Calculated properties

rev-vdW-DF2 gives the CH2C* + O* → CHC* + OH* step on the (321) surface of Mo (remark: not checked against measurements) a surface reaction energy ΔE, each adsorbate in its own cell of 0.07 eV.

rev-vdW-DF2 gives the elementary step *SiClI2 → *SiI2 + *Cl on the Si/Ti-terminated (131) facet of TiSi2 (C54 structure, a < b < c) (remark: not checked against measurements) a surface reaction energy ΔE, each adsorbate in its own cell of -0.36 eV.

rev-vdW-DF2 gives the loss of one O atom from adsorbed CH2CHCH2O to the Cu(111) surface, leaving CH2CHCH2* and O* (remark: not checked against measurements) a surface reaction energy ΔE, each adsorbate in its own cell of 0.22 eV.

optB88-vdW//rev-vdW-DF2 predicts that cleavage of hydrogen from surface-bound C2H6, with C2H5 and H both staying adsorbed, on tetragonal MoSi2(112) terminated by silicon (remark: not checked against measurements) has a surface reaction energy ΔE, each adsorbate in its own cell of -0.78 eV.

rev-vdW-DF2//r²SCAN+rVV10 predicts that the reaction [C6H15O3Si]* + Ru(tmm)(CO)3 → [C6H15O3Si]Ru(tmm)(CO)2* + CO (Ru(tmm)(CO)3 = tricarbonyl(trimethylenemethane)ruthenium) at a full inhibitor layer of trimethoxy(propyl)silane (bound by Si(nPr)(OMe)3 → SiC6H15O3* + ½ H2; 1.8 per nm²) on bare Pt(111) slab (A = 1.67 nm² per cell) (remark: not checked against measurements) has a reaction energy from the separated reactants to the adsorbed products of 0.97 eV and an energy of the separated products relative to the separated reactants of 1.17 eV.

optB88-vdW//rev-vdW-DF2 gives the reaction Ta((CH3)3CN)(N(CH3)2)3* → Ta(N(CH3)2)3* + (CH3)3CN* on Al-terminated Al3Ta(110) (remark: this method puts whole depositions too far uphill) a surface reaction energy ΔE, each adsorbate in its own cell of -0.12 eV.

r²SCAN+rVV10//rev-vdW-DF2 gives the reaction CH3CHO* → CH3CO* + H* on Ru(10-15) (remark: not checked against measurements) a surface reaction energy ΔE, each adsorbate in its own cell of -0.32 eV.

rev-vdW-DF2//r²SCAN+rVV10 gives the reaction HfCp(NMe2)3 → C11H22HfN3* + H* (by C-H scission; HfCp(NMe2)3 = (cyclopentadienyl)tris(dimethylamido)hafnium) at a full inhibitor layer of 1-hexyne (bound by BuCCH → C6H9* + ½ H2; 5.4 per nm²), less one molecule per cell, on bare W(110) slab (A = 1.48 nm² per cell) (remark: not checked against measurements; a product has no bond to the surface, and might desorb) a reaction energy from the separated reactants to the adsorbed products of 0.42 eV.

HSE06-D3(BJ)//r²SCAN+rVV10 gives the reaction [C5H15N2Si]* + Ru(tmm)(CO)3 → [C5H15N2Si]Ru(tmm)(CO)2* + CO (Ru(tmm)(CO)3 = tricarbonyl(trimethylenemethane)ruthenium) at a full inhibitor layer of tris(dimethylamino)(methyl)silane (bound by SiMe(NMe2)3 + H* → SiC5H15N2* + C2H7N; 0.7 per nm²) on methylated amorphous SiO2 with 2.8 Si-CH3/nm² and 1.4 OH/nm² (model of SiOCH) (A = 1.45 nm² per cell) (remark: not checked against measurements; one patch of a glass that a learned potential made; the slab may have a lower form) a reaction energy from the separated reactants to the adsorbed products of 0.53 eV and an energy of the separated products relative to the separated reactants of 0.79 eV.

r²SCAN+rVV10//rev-vdW-DF2 predicts that the loss of one H atom from adsorbed CH3N(CH3)CH2CHN(CH3)CH3 to the Co(0001) surface, leaving CH3N(CH3)CHCHN(CH3)CH3* and H* (remark: not checked against measurements) has a surface reaction energy ΔE, each adsorbate in its own cell of -0.23 eV.

r²SCAN+rVV10//rev-vdW-DF2 predicts that RuCl(CO)2* → RuCl(CO)* + CO* on Ru/Si-terminated RuSi(110) with the CsCl structure (remark: this method puts whole depositions too far uphill) has a surface reaction energy ΔE, each adsorbate in its own cell of -0.10 eV.

rev-vdW-DF2//r²SCAN+rVV10 predicts that the reaction N-H* + MoCl5 → N-MoCl4* + HCl on (111) face of TiN with a complete NH adlayer in the bulk-continuation nitrogen sites (A = 0.93 nm² per cell) (remark: not checked against measurements) has a reaction energy from the separated reactants to the adsorbed products of -0.41 eV, an energy of the separated products relative to the separated reactants of -0.15 eV, an E(separated products) − E(separated reactants), with the surface annealed of -1.87 eV and a gaseous product desorption energy of 0.26 eV.

optB88-vdW//rev-vdW-DF2 predicts that hydrogen abstraction from NH3* by hfac* yielding NH2* and Hhfac* on the (211) face of rhodium (Hhfac: hexafluoroacetylacetone (enol), hfac: hexafluoroacetylacetonate) (remark: not checked against measurements) has a surface reaction energy ΔE, each adsorbate in its own cell of -0.20 eV.

optB88-vdW//r²SCAN+rVV10 predicts that the reaction CoCp(CO)2 → C7H4CoO2* + H* (by C-H scission; CoCp(CO)2 = dicarbonyl(cyclopentadienyl)cobalt) on Cu2O(100) surface bearing 5.6 bridging OH groups per nm², representing the native oxide of copper (A = 1.43 nm² per cell) (remark: not checked against measurements) has a reaction energy before product desorption, relative to the separated reactants, with the surface annealed of -0.84 eV.

r²SCAN+rVV10 gives the ligand transfer F* + BCl3 → Cl* + BFCl2, which hands Cl to the added Al atom (originally bonded to 5 F; already with 2 Cl in place of as many F) on defective α-AlF3(01-12) surface with one AlF3 added as an ad-unit (surface area of 1.92 nm² per cell) (remark: not checked against measurements; a state may be metastable) an energy of the separated products relative to the separated reactants, in the most stable surface configuration found of -0.16 eV.

rev-vdW-DF2 predicts that the reaction ScI* → Sc* + I* on Al/Sc-terminated Al3Sc(111) precovered with 13.8 Al per nm² (in-plane cell area 1.16 nm²) (remark: this method puts whole depositions too far uphill) has a surface reaction energy ΔE, each adsorbate in its own cell of 1.05 eV.